{"compound": "NiGeWO6", "space_group": "P-42_1m, No. 113", "method": "r2SCAN+U", "calculated lowest direct bandgap [eV]": 2.62}
{"compound": "ordered Co2Ge0.5Si0.5", "space_group": "Pna2_1, No. 33", "method": "PBEsol", "V/N [Å³ per atom]": 10.8}
{"compound": "NbLi4O5", "space_group": "P-1, No. 2", "method": "HSE06", "remark": "the magnetic order is undecided", "maximum atomic magnetic moment μ_max [μ_B]": 0.71, "magnetization [T]": 0.12, "lowest energy among non-FM spin configurations, referenced to FM [meV per magnetic atom]": -1}
{"compound": "AlIn2Te3", "space_group": "C2/m, No. 12", "method": "r2SCAN+rVV10", "magnetic moment per atom [μB/atom]": 0.00}